We ran PBEsol on a (11-20) film of HfSn (about 8 Å thick, with Rh for the outermost Hf) and found that its theoretical band gap is 0.00 eV.

When SnPbGe2Se4 [Pm] is calculated with HSE06, the theoretical band gap is 1.06 eV.

When the (001) surface of C54 TiGe2 [Fddd] (6.6 Å film) is calculated with LDA, the work function is 4.19 eV.

We ran LDA on Ti2NbN3(10-10) [P-3m1] (thickness t = 5.2 Å) (remark: doubtful: it includes the strain energy of another functional's geometry) and found that its surface energy σ is 3.22 J/m2.

When hcp Al(0001) (thickness t = 4.7 Å) is calculated with PBEsol (remark: doubtful), the DOS within ~0.2 eV of EF is 0.606 states/eV per atom.

We ran PBE on vanadium at the zirconium position (site 1 of 2) in Zr2TiSiO8 [I-4m2] (1 of 6 replaced) and found that its largest single-site spin moment (m_max) is 0.986 μ_B.

We ran PBE+D3(BJ) on a sheet of AuBiAsCl [R3m] (2 layers) (remark: doubtful) and found that its work function is 4.94 eV.

When a (110)-oriented film of TiAu (around 7 Å in thickness) is calculated with LDA, the net spin moment is 0.31 μB/atom.

When tellurium at the antimony position in In2PSb [R3m] (1 of 7 replaced) is calculated with PBE (remark: doubtful), the DOS within ~0.4 eV of EF is 0.109 states/eV per atom.

We ran rSCAN on K2TeCl6 [Fm-3m] (remark: doubtful: it includes the strain energy of another functional's geometry) and found that its formation enthalpy is -1.42 eV/atom.

When YbMg2Sb2 [P-3m1] is calculated with HSE03 (remark: 4f levels left out), the theoretical band gap is 1.01 eV.

We ran revTPSS on a neutral germanium antisite on the silicon site in Ge5Si [Cm] (biaxial ε∥ = +1.5% in (11-20) ({110} in cubic indices), 24 atoms/cell, Ge-rich chemical potentials) (remark: doubtful: it includes the strain energy of another functional's geometry) and found that its ΔEf is 0.08 eV.

We ran r2SCAN+D3(BJ) on WMoS2Te2 [Cm] and found that its volume is 21.3 A^3/atom.

We ran PBEsol on Al3AsSb2(11-20) [P3m1] (thickness t = 10.6 Å) and found that its surface energy σ is 0.62 J/m2.

We ran PBEsol on a (0001)-oriented film of Ru (~13 Å thick, outermost Ru replaced by Pt) and found that its theoretical band gap is 0.00 eV.

When CoCu3 [C2/c] is calculated with MEAM (force field), the arithmetic mean of the Voigt and Reuss shear moduli is 55.31 GPa and the Young's modulus (Voigt–Reuss–Hill average) is 148.6 GPa.